AsH₃ on unpassivated, bare Ru(0001), molecular adsorbate, areal density 0.99 nm⁻² by vdW-DF2 (remark: the same calculation in r2SCAN+rVV10 missed its lab check; at best metastable, as a reacted form is lower in r2SCAN+rVV10) -> E_slab+ads − E_slab − E_ads,free -0.78 eV
Br atom transfer from adsorbed SiBr₃Cl to the Si-terminated Mo₃Si(110) surface, leaving SiBr₂Cl* by optB88-vdW//rev-vdW-DF2 (remark: the same calculation in rev-vdW-DF2 missed its lab check; DFT didn't follow the whole path) -> reaction barrier measured from the adsorbed reactant 0.11 eV, transition-state energy relative to the gas-phase reactant -0.60 eV
T-phase (P42/nmc) HfO₂ (001) film with 6 layers of metal ions and vacuum on both sides, atomic oxygen chemisorbed as peroxide, 2 per side in each 25 Å² surface cell, axes of the 3.6 × 3.6 × 5.2 Å cell by r²SCAN+rVV10 (remark: not checked against measurements; it may have no barrier to the lower form; only metastable; the k-mesh can miss a band edge) -> EA (bulk band edge, higher-vacuum-level surface) 4.24 eV, χ (bulk CBM, lower-E_vac side) 2.70 eV
In-Ga-Zn oxide (amorphous, 1:3:2 metal atomic ratio), In atom (bonded to 5 O; to 6 O without the defect; 2.46 Å from the defect) at an O vacancy (charge 0; the missing O was bonded to 3 In and 1 Ga; nearest metals Ga at 1.7 Å, In at 2.2 Å, In at 2.5 Å, In at 2.6 Å and Zn at 3.1 Å) by LAK on r²SCAN geometries (remark: such values missed their lab check, which had only other elements; a learned potential made the glass) -> ¹¹⁵In C_Q 184 MHz
pair of neutral Fe and Sr atoms in vacuum, pair energy minus the sum of the isolated-atom energies, lowest state found by scalar-relativistic ωB97M-V (remark: not checked against measurements) -> V(r = 0.25 Å) 10126.2 eV, V(r = 0.3 Å) 6716.7 eV, V(r = 0.35 Å) 4453.3 eV, V(r = 0.4 Å) 3070.9 eV, V(r = 0.45 Å) 2204.1 eV, V(r = 0.5 Å) 1616.0 eV
gaseous TeMe(NH2) by PBE0-D3(BJ) -> dipole moment 0.33 D, HOMO level -5.85 eV, calculated ε_LUMO − ε_HOMO 4.91 eV, zero-point vibrational energy 163.9 kJ/mol, absolute entropy at 298 K (standard state) 313 J/(mol K), harmonic frequency of the mode with the highest IR intensity 745 cm⁻¹
pair of neutral Sr and Cs atoms in vacuum, lowest-energy spin-unrestricted solution found by scalar-relativistic r²SCAN -> twice the total spin projection (2S_z) at 1.4 Å 3, twice the total spin projection (2S_z) at 1.5 Å 3, twice the total spin projection (2S_z) at 1.6 Å 1, twice the total spin projection (2S_z) at 1.8 Å 1, twice the total spin projection (2S_z) at 2 Å 1, twice the total spin projection (2S_z) at 2.2 Å 1
amorphous InGaZnO₄ slab with an areal density of 6.9 OH per nm², etch step *Ga + *OH + HCl(g) + H2O(g) → *Ga-Cl + H2O(g) + H2O(g) (HCl turning OH into H2O, with H2O as the proton's relay, with its Cl going to Ga), 1.16 nm² surface cell by HSE06-D3(BJ)//r²SCAN+rVV10 (remark: not checked against measurements; one patch of a glass that a learned potential made; the surface is metastable, as it has a lower form) -> total adsorption energy of both molecules before reaction, negative if bound -1.11 eV, ΔE_rxn (separated reactants → separated products) -0.85 eV, best-site net reaction energy including product desorption, relative to the separated reactants -0.90 eV, energy of reaction from the isolated reactants to the adsorbed products, without desorption -1.87 eV, energy change on desorption of both gaseous products 1.02 eV
gaseous ZrCl(OH)3, name: chlorotrihydroxozirconium by ωB97M-V//ωB97X-D3(BJ) (remark: not checked against measurements) -> vertical IP 11.08 eV
dissociation of adsorbed cyclo[C(CH₂CH₃)(O)CHCHCHCH] into adsorbed EtCp and adsorbed O on the Ir(111) surface by harmonic transition-state theory on optB88-vdW//rev-vdW-DF2 (remark: the same calculation in rev-vdW-DF2 missed its lab check on barriers) -> log10(kf/s⁻¹) at 200 °C 4.0, log10(kf/s⁻¹) at 300 °C 5.6, log10(kf/s⁻¹) at 400 °C 6.8, log10(k_rev/s⁻¹) at 300 °C, per site at unit coverages 1.6
NMe3 adsorbed on bare monoclinic WO3(001), molecular adsorbate, areal density 0.92 nm⁻² by r²SCAN+rVV10 -> shortest N(adsorbate)-W(surface) bond length 2.54 Å, maximum adsorption-induced C–N bond length change 0.032 Å, maximum adsorption-induced C–H bond length change -0.011 Å
amorphous In-Ga-Zn oxide (In:Ga:Zn = 3:1:1), O atom (bonded to 3 In and 1 Ga at 2.10 to 2.27 Å), defect-free, quenched sample 1 by r2SCAN meta-GGA (remark: such values missed their lab check; a learned potential made the glass) -> ¹⁷O NMR quadrupolar coupling parameter C_Q -1.09 MHz, ηQ 0.10
amorphous oxide of In and Zn in the atomic ratio 5:1, In atom (bonded to 6 O at 2.15 to 2.27 Å), quenched sample no. 2, free of defects by r2SCAN meta-GGA (remark: such values missed their lab check, which had only other elements; a learned potential made the glass) -> ¹¹⁵In C_Q 142 MHz, ηQ 0.45
RhY₂Si₃ (P6₃/mmc, hexagonal), at the r2SCAN equilibrium geometry by PBEsol + Boltzmann transport with a constant mean free path (remark: the same calculation in r2SCAN missed its lab check) -> weak-field ordinary Hall coefficient at 295 K with the magnetic field along the a axis 1.98 ×10⁻¹⁰ m³/C, low-field ordinary Hall coefficient RH at 295 K for B ∥ c 19.2 ×10⁻¹⁰ m³/C, direction-averaged initial slope dρ_H/dB of the ordinary Hall resistivity at 295 K (negative if electron-like) 7.72 ×10⁻¹⁰ m³/C
gas-phase reaction e + SeOCl₂ → SeOCl + Cl⁺ + 2e by PBE0-D3(BJ)//ωB97X-D3(BJ) (remark: not checked against measurements) -> thermodynamic energy threshold E_thr at 0 K 15.19 eV
tetragonal perovskite TiBaO₃, point defect Coᵢ by HSE06 hybrid DFT (remark: the perfect host is probably unstable at 0 K; this charge state isn't settled) -> Co–O nearest-neighbour bond length for charge +5 1.76 Å, Co–O nearest-neighbour bond length for charge +3 1.81 Å, Co–O nearest-neighbour bond length for charge +2 1.85 Å, Co–O nearest-neighbour bond length for charge +1 1.94 Å
Si(111) with a single hydrogen atom chemisorbed on each first-layer silicon atom, etch step (*Si)3Si• + CF3I(g) → (*Si)3SiI + CF3(g) (the dangling bond taking I from CF3I), 1.15 nm² surface cell by HSE06-D3(BJ)//r²SCAN+rVV10 (remark: its k-points omit Γ, so the gap may be too wide) -> calculated electronic gap of the starting thin slab model, counting surface states 1.49 eV, slab HOMO energy vs. vacuum before the reaction step -5.30 eV, lowest unoccupied orbital energy of the initial slab on the absolute vacuum scale -3.80 eV, calculated band gap of the thin slab at the transition state, including surface states 1.03 eV, calculated Eg (thin slab with surface states, after the step, any gaseous product desorbed) 1.85 eV, top of the slab's occupied states relative to vacuum at the end of the step, with any evolved gas removed -5.46 eV
the aqueous oxidation of the Si-Si bond of SiH2(OH)-Si(GeH3)3 (a cluster model of SiGe) by H2O2, 3 further explicit waters, etchant at 1 mol/L, a second alternative to the lowest path found, multistep oxidation by PBE0-D3(BJ)/SMD//B3LYP-D4 (remark: this method missed its lab check) -> effective activation Gibbs energy at 25 °C (maximum rise above the lowest preceding minimum, reactants included) 86.5 kJ/mol
reaction H₂O* + I* → HI* + OH* on the Cu(111) surface by RPBE//rev-vdW-DF2 -> transition-state energy relative to the separately adsorbed reactants 1.84 eV
body-centered tetragonal In, at the r2SCAN equilibrium geometry by HSE06 hybrid DFT -> average Fermi velocity 18.3 ×10⁵ m/s
amorphous SiO2 with 4.1 OH per nm², (cyclopentadienyl)tris(dimethylamido)hafnium adsorbed on a full inhibitor layer of 2,2,6,6-tetramethyl-3,5-heptanedione (enol) (bound by Hthd + OH* → C11H19O2* + H2O; 1.4 per nm²), less one molecule per cell,, 1.45 nm² cell by r²SCAN+rVV10 (remark: one patch of a glass that a learned potential made; the slab has a lower form) -> nearest-neighbor distance from the molecule's H to surface O 2.25 Å, z-position of the precursor Hf relative to the top heavy atom of the undisturbed layer -0.2 Å, sum of the Bader net atomic charges over the adsorbed molecule 0.02 e
anatase (TiO₂), nearest-neighbor F_O–Mg_Ti pair, global-minimum configuration found for each charge state by r2SCAN meta-GGA (remark: not checked against measurements) -> relaxation volume (charge state -1, electron reservoir at the VBM) 3.2 Å3, ΔV_rel (q = -1, EF = EC) 3.8 Å3, rate of change of the formation energy with equibiaxial tensile strain in (001), charge -1, Fermi level at the top of the valence band -130 meV/%, dE_f/dε for uniaxial stress ∥ [100] (ε > 0 in tension, q = -1, EF = E_VBM, min. over orientations) -71 meV/%, maximum strain derivative of the defect formation energy over orientations, uniaxial tension along [100], charge state -1, Fermi level at the VBM -34 meV/%
gas-phase reaction InCl3(NHMe2) → InCl3 + HNMe2 by PBE0-D3(BJ) (remark: this method missed its lab check) -> bond dissociation enthalpy at 298 K 141.4 kJ/mol, ΔrS(298 K, 1 bar) 159 J/(mol K)
gas-phase reaction Zn(acnac)2 → Zn(acnac) + acnac, acnac: 4-methylamino-3-penten-2-onato by ωB97M-V//PBE0-D3(BJ) (remark: not checked against measurements) -> bond dissociation enthalpy at 298 K 407.3 kJ/mol, reaction Gibbs free energy at 298 K and 1 bar 344 kJ/mol, reaction Gibbs free energy at 500 K and 1 bar 299 kJ/mol, reaction Gibbs free energy at 700 K and 1 bar 254 kJ/mol
gaseous Ga(NEt2)2, name: bis(diethylamido)gallium by ωB97X-D3(BJ) -> gallium–nitrogen distance (centre to ligand) 1.868 Å, bond angle ∠(N–Ga–N) 112 °
gaseous Zr(NMe2)2(OH)2, name: bis(dimethylamido)dihydroxozirconium by PBE0-D3(BJ)//ωB97X-D3(BJ) (remark: not checked against measurements) -> vertical IP 7.51 eV, adiabatic IE 6.82 eV
Be,O-codoped wurtzite Al₀.₆₇Sc₀.₃₃N with 2.08% of the cation sites occupied by Be and 2.08% of the anion sites by O, zero pressure, one Al₃₁Sc₁₆BeN₄₇O SQS by r²SCAN+rVV10 -> static dielectric constant in the c-plane, strain-clamped 9.40, static k value along c at fixed strain 13.13
an isolated pair of neutral Se and In atoms, lowest electronic state found, head-on collision, by centre-of-mass energy by scalar-relativistic r²SCAN (remark: not checked against measurements) -> closest-approach distance at 1 eV 1.852 Å, closest-approach distance at 3 eV 1.777 Å, closest-approach distance at 10 eV 1.618 Å, closest-approach distance at 30 eV 1.403 Å, closest-approach distance at 100 eV 1.134 Å, closest-approach distance at 300 eV 0.903 Å
pair of neutral H and Co atoms in vacuum, pair energy minus the sum of the isolated-atom energies, lowest state found by scalar-relativistic CCSD(T) (remark: not checked against measurements) -> V(r = 0.25 Å) 396.0 eV, V(r = 0.3 Å) 257.1 eV, V(r = 0.35 Å) 171.7 eV, V(r = 0.4 Å) 117.5 eV, V(r = 0.45 Å) 82.27 eV, V(r = 0.5 Å) 58.78 eV
NiAl₃ (Pnma, orthorhombic), point defect V_Al by r²SCAN + transition-state theory with r²SCAN vibrations (remark: this method missed its lab check on diffusion in compounds) -> log10 Dd ∥ c (defect diffusivity in cm²/s, T = 300 °C) -6.1
van der Waals heterostructure of monolayer MoS₂ on polar monolayer Al₂Se₃ (α-In₂Se₃ structure), 2×2 on √3×√3 cells, rotated by 30°, the polar layer strained to fit, as the polar layer's dipole switches from away from MoS2 to toward it by optB86b-vdW (remark: not checked against measurements) -> ΔE 0.27 meV Å⁻², change in electrostatic potential discontinuity (vacuum above the slab minus vacuum below it) 3.578 V, conduction-band offset shift Δ[Ec(MoS₂) − Ec(polar layer)] -2.021 eV, change in the atom-averaged electrostatic potential difference V(MoS₂) − V(polar layer) 1.766 V
In-Ga-Zn oxide (amorphous, 3:1:2 metal atomic ratio), O atom (bonded to 3 In and 1 Zn; 3.24 Å from the defect) at interstitial H (charge -1; as H on metal; nearest metals In at 1.7 Å, Ga at 1.9 Å, Zn at 2.9 Å, Ga at 3.0 Å and Ga at 3.2 Å) by r2SCAN meta-GGA (remark: such values missed their lab check; a learned potential made the glass; usually not the lowest form at this charge) -> ¹⁷O NMR quadrupolar coupling parameter C_Q -1.69 MHz, ηQ 0.68